First-principles data

pyridine adsorbed on bare Si(100), with buckled dimers (p(2×2)) (coverage 0.85 per nm², intact) was studied in RPA+rSE@PBEsol//r2SCAN+rVV10 (remark: the same calculation in CCSD(T)-corrected RPA+rSE missed its lab check), where its E_ad (negative values indicate attraction to the surface) equals -1.89 eV. the C₂H₂/NiSi(010) adsorption system, bare substrate, Pnma axes with b < a and b < c (coverage 0.89 per nm², intact) was studied in vdW-DF2 (remark: not checked against measurements; the thin slab distorts; the surface is metastable, as it has a lower form), where its E_ad (negative values indicate attraction to the surface) equals -2.15 eV. Within HSE06-D3//r2SCAN+rVV10, AlMe2Cl adsorbed on bare rutile GeO2(110) (coverage 0.93 per nm², intact) (remark: not checked against measurements; depends on the slab's thickness; counts from the monomer, though the vapour can be largely dimers; at best metastable, as a reacted form is lower in r2SCAN+rVV10) is found to have an E_ad (negative values indicate attraction to the surface) of -2.45 eV. Within ωB97M-V//r2SCAN+rVV10, H₂O adsorbed on GaAs(100)-(2×2), ending in As dimers with one H each (coverage 0.78 per nm², intact) (remark: not checked against measurements) is found to have an E_ad (negative values indicate attraction to the surface) of -0.38 eV. Within RPBE-D3//r2SCAN+rVV10, atomic S adsorbed on α-quartz SiO2(0001) with 9.7 geminal silanols per nm² (coverage 0.70 per nm²) (remark: the same calculation in r2SCAN+rVV10 missed its lab check; at best metastable, as a reacted form is lower in r2SCAN+rVV10) is found to have an E_ad (negative values indicate attraction to the surface) of -0.36 eV. HfCl₄ on hydroxylated w-ZnO(0001) with 5.6 bridge-bonded OH per nm² (coverage 0.92 per nm², intact) was studied in r2SCAN+rVV10 (remark: not checked against measurements; the slab has an unscreened polarization field; a bond of the surface opens), where its E_ad (negative values indicate attraction to the surface) equals -3.83 eV. Within HSE06-D3//r2SCAN+rVV10, SiH₂I₂ on an initially clean (110) surface of InP (coverage 0.68 per nm², intact) (remark: the same calculation in r2SCAN+rVV10 missed its lab check; at best metastable, as a reacted form is lower in r2SCAN+rVV10) is found to have an E_ad (negative values indicate attraction to the surface) of -1.27 eV. HF adsorbed on bare tetragonal SrTiO₃(001) with TiO₂ termination (coverage 0.83 per nm², intact) was studied in ωB97M-V//r2SCAN+rVV10 (remark: not checked against measurements; the real surface's reconstruction is left out; at best metastable, as a reacted form is lower in r2SCAN+rVV10), where its E_ad (negative values indicate attraction to the surface) equals -0.51 eV.